[r²SCAN+rVV10] HgCdTe2 (Pmn21), (110) surface, ending in HgCdTe2 over HgCdTe2: direction-averaged surface stress (tensile positive) = 0.2 N/m
[r2SCAN] γ2-CoZn13, (110) facet, Zn termination above 2 Zn: direction-averaged surface stress (tensile positive) = 2.5 N/m
[r²SCAN+rVV10] Ba5LaS6 (C2/m, monoclinic), (131) facet, S termination above Ba5LaS4: direction-averaged surface stress (tensile positive) = 0.8 N/m
[r2SCAN] Sc2S3 (Fddd), (010) surface, ending in Sc2S3 over Sc2S3: direction-averaged surface stress (tensile positive) = 1.0 N/m
[r2SCAN] Cu2ZnSiTeS3 (Cm, monoclinic), (010) facet, S termination above Cu: direction-averaged surface stress (tensile positive) = 0.2 N/m
[r²SCAN+rVV10] silver(II) hexafluoroantimonate (AgSb2F12) (P-1, triclinic), (101) facet, 2 F termination above F: direction-averaged surface stress (tensile positive) = 0.2 N/m
[r2SCAN] rutile palladium dioxide, (001) facet, PdO2 termination above PdO2: direction-averaged surface stress (tensile positive) = 1.1 N/m
[r²SCAN+rVV10] Ba3Ge2N2 (P21/m, monoclinic), (100) facet, Ge termination above Ba: direction-averaged surface stress (tensile positive) = 0.0 N/m